Simulation summary

Within PBEsol, monoclinic SrYScTe<sub>4</sub> (space group P2/m) ((001) biaxial strain, ε = +0.8%) is found to have a strain energy E<sub>s</sub> of 0.881 meV/atom and a mean in-plane stress σ<sub>∥</sub> (positive = tensile) of 0.506 GPa. tetragonal LaSiAl<sub>3</sub> (space group I4mm) (constrained to the LaGaAl<sub>3</sub> lattice) was studied in PBEsol+D3(BJ), where its DOS near E<sub>F</sub> (about ±0.2 eV) equals 0.419 states/eV per atom. orthorhombic CdZnSeTe (space group Pmm2) ((001) biaxial strain, ε = +3%) was studied in SOGGA, where its cell volume per atom equals 28 Å3/atom. Within r2SCAN, orthorhombic GeSiC (space group Imm2) ([100] axis strained uniaxially by -3%) (remark: without LO-TO splitting) is found to have a highest phonon wavenumber at q = 0 (without LO–TO splitting) of 699 cm-1. alpha-PbO2-type TiO<sub>2</sub> ([010] axis strained uniaxially by +1.2%) was studied in r2SCAN, where its ε<sub>s</sub> equals 64. Experiment gives unstrained TiO2 (rutile, P42/mnm) a static permittivity of 100 (static). Within r2SCAN+D3(BJ), NbTe2Br2 (space group P-1) (+3% biaxial strain in the (001) plane) is found to have a minimum optical phonon frequency ω<sub>min</sub> at the Γ point (imaginary modes negative) of 50.60 cm-1. tetragonal La<sub>5</sub>NaS<sub>8</sub> (space group I-4) was studied in B1WC, where its calculated E<sub>gap</sub> equals 2.9 eV. tetragonal Ge<sub>3</sub>Si<sub>2</sub> (space group I4<sub>1</sub>/amd) was studied in HSE06, where its cell volume per atom equals 22 Å3/atom.